DFT results

formula & symmetry & theory & result \\
\hline
Sc$_2$GaAs & Cmcm & r²SCAN & elastic constant C$_{11}$ 138 GPa; elastic constant C$_{12}$ 48.9 GPa; elastic constant C$_{13}$ 62.6 GPa; elastic constant C$_{22}$ 169 GPa; elastic constant C$_{23}$ 37.0 GPa; elastic constant C$_{33}$ 153 GPa \\
La$_4$PdPt$_2$ & C2/m & r²SCAN & elastic constant C$_{11}$ 63.1 GPa; elastic constant C$_{12}$ 37.5 GPa; elastic constant C$_{13}$ 33.5 GPa; elastic constant C$_{22}$ 81.1 GPa; elastic constant C$_{23}$ 43.5 GPa; elastic constant C$_{33}$ 76.9 GPa \\
Mg$_7$Al$_{22}$O$_{40}$ & Cm & r²SCAN & elastic constant C$_{44}$ 99.7 GPa; elastic constant C$_{55}$ 94.1 GPa; elastic constant C$_{66}$ 127 GPa; elastic constant C$_{15}$ 36.0 GPa; elastic constant C$_{25}$ -38.4 GPa; elastic constant C$_{35}$ -6.6 GPa \\
FeAlSi & I4mm & r²SCAN & elastic constant C$_{11}$ 233 GPa; elastic constant C$_{12}$ 141 GPa; elastic constant C$_{13}$ 115 GPa; elastic constant C$_{33}$ 267 GPa; elastic constant C$_{44}$ 169 GPa; elastic constant C$_{66}$ 131 GPa \\
VCo$_6$Al$_5$ & Cmmm & r²SCAN & elastic constant C$_{11}$ 366 GPa; elastic constant C$_{12}$ 64.4 GPa; elastic constant C$_{13}$ 113 GPa; elastic constant C$_{22}$ 365 GPa; elastic constant C$_{23}$ 109 GPa; elastic constant C$_{33}$ 351 GPa \\
BaCuO$_2$(O$_2$) & P$\bar{1}$ & r²SCAN & elastic constant C$_{45}$ -8.2 GPa; elastic constant C$_{46}$ -1.0 GPa; elastic constant C$_{56}$ -2.0 GPa \\
RbAuH & Cmmm & r2SCAN+rVV10 & elastic constant C$_{11}$ 48.3 GPa; elastic constant C$_{12}$ 6.9 GPa; elastic constant C$_{13}$ 6.4 GPa; elastic constant C$_{22}$ 41.2 GPa; elastic constant C$_{23}$ 18.0 GPa; elastic constant C$_{33}$ 26.0 GPa \\
TiV5C6 & C2/m & r²SCAN & elastic constant C$_{46}$ 20.1 GPa \\
Mg2V2O7 & P-1 & r²SCAN & elastic constant C$_{44}$ 37.2 GPa; elastic constant C$_{55}$ 47.8 GPa; elastic constant C$_{66}$ 54.2 GPa; elastic constant C$_{14}$ 6.4 GPa; elastic constant C$_{15}$ 3.6 GPa; elastic constant C$_{16}$ 8.1 GPa \\
Ag$_3$Fe(AsO$_4$)$_2$ & C2/m & r2SCAN+U & elastic constant C$_{11}$ 158 GPa; elastic constant C$_{12}$ 70.0 GPa; elastic constant C$_{13}$ 98.7 GPa; elastic constant C$_{22}$ 170 GPa; elastic constant C$_{23}$ 63.2 GPa; elastic constant C$_{33}$ 140 GPa \\
WMo$_3$ & Cm & r²SCAN & elastic constant C$_{46}$ 0.0 GPa \\
Ca$_9$Fe$_2$N$_8$ & C2/m & r²SCAN & elastic constant C$_{11}$ 68.7 GPa; elastic constant C$_{12}$ 46.6 GPa; elastic constant C$_{13}$ 34.5 GPa; elastic constant C$_{22}$ 172 GPa; elastic constant C$_{23}$ 47.5 GPa; elastic constant C$_{33}$ 84.2 GPa \\
La$_2$BiNiO$_6$ & P2$_1$/c & r2SCAN+U & elastic constant C$_{46}$ 6.6 GPa \\
Sr6Pt2N & P21/c & r²SCAN & elastic constant C$_{46}$ -0.4 GPa \\
Cu$_3$V(PO$_4$)$_4$ & Pm & r²SCAN & elastic constant C$_{46}$ 12.0 GPa \\
Mg$_3$FeSi$_2$O$_8$ & Pmc2$_1$ & r2SCAN+U & elastic constant C$_{11}$ 249 GPa; elastic constant C$_{12}$ 79.0 GPa; elastic constant C$_{13}$ 82.6 GPa; elastic constant C$_{22}$ 313 GPa; elastic constant C$_{23}$ 77.8 GPa; elastic constant C$_{33}$ 192 GPa \\
CrWO$_3$ & P2$_1$/c & r2SCAN+U & elastic constant C$_{11}$ 256 GPa; elastic constant C$_{12}$ 135 GPa; elastic constant C$_{13}$ 89.8 GPa; elastic constant C$_{22}$ 326 GPa; elastic constant C$_{23}$ 158 GPa; elastic constant C$_{33}$ 281 GPa \\
Sr$_4$Fe$_3$IrO$_{12}$ & P4/m & r2SCAN+U & elastic constant C$_{16}$ -0.2 GPa \\
MgPSe$_2$S & C2/m & r2SCAN+rVV10 & elastic constant C$_{44}$ 10.2 GPa; elastic constant C$_{55}$ 4.9 GPa; elastic constant C$_{66}$ 38.3 GPa; elastic constant C$_{15}$ 2.1 GPa; elastic constant C$_{25}$ -1.7 GPa; elastic constant C$_{35}$ -0.1 GPa \\
BaAg$_2$VSe$_3$S & P1 & r2SCAN+rVV10 & elastic constant C$_{44}$ 13.7 GPa; elastic constant C$_{55}$ 14.8 GPa; elastic constant C$_{66}$ 19.5 GPa; elastic constant C$_{14}$ 3.7 GPa; elastic constant C$_{15}$ -3.1 GPa; elastic constant C$_{16}$ -5.9 GPa \\
LaRuC$_2$ & Cmcm & r²SCAN & elastic constant C$_{11}$ 384 GPa; elastic constant C$_{12}$ 75.9 GPa; elastic constant C$_{13}$ 130 GPa; elastic constant C$_{22}$ 256 GPa; elastic constant C$_{23}$ 58.6 GPa; elastic constant C$_{33}$ 304 GPa \\
AgV$_3$O$_8$ & P2$_1$/m & r²SCAN & elastic constant C$_{44}$ 54.1 GPa; elastic constant C$_{55}$ 19.6 GPa; elastic constant C$_{66}$ 15.2 GPa; elastic constant C$_{15}$ -4.1 GPa; elastic constant C$_{25}$ -0.1 GPa; elastic constant C$_{35}$ -3.6 GPa \\
YWN$_3$ & C2/c & r²SCAN & elastic constant C$_{44}$ 42.3 GPa; elastic constant C$_{55}$ 50.4 GPa; elastic constant C$_{66}$ 58.0 GPa; elastic constant C$_{15}$ 28.0 GPa; elastic constant C$_{25}$ 24.5 GPa; elastic constant C$_{35}$ 31.5 GPa \\
C$_8$H$_4$O$_8$Pb$_2$ & P$\bar{1}$ & r2SCAN+rVV10 & elastic constant C$_{45}$ 9.4 GPa; elastic constant C$_{46}$ 10.3 GPa; elastic constant C$_{56}$ 1.7 GPa \\